Simulation summary

| Crystal | Theory | Remark | Result | experiment |
|---|---|---|---|---|
| TiO2(101) (rutile type)/Rh(111) interface | r²SCAN+rVV10 with HSE06 band edges | - | electron barrier 0.965 eV | Rh on TiO2 (rutile): Schottky barrier for electrons = 0 eV (n-type, in hydrogen atmosphere) |
| TaGe2/Si(001) interface | r²SCAN with HSE06 band edges | - | electron barrier 0.374 eV; hole barrier 0.745 eV | - |
| monoclinic CuAl(10-1)/rhombohedral NaYS2(0001) interface, fit 2 | r²SCAN+rVV10 with HSE06 band edges | this method failed a lab check: a barrier's change between two metals on one substrate | electron barrier 0.705 eV; hole barrier 2.48 eV | - |
| tetragonal Sr2Nb5O9(001)/cubic CaF2(110) interface | r²SCAN+rVV10 with HSE06 band edges | this method failed a lab check: a barrier's change between two metals on one substrate | electron barrier 3.04 eV; hole barrier 6.45 eV | - |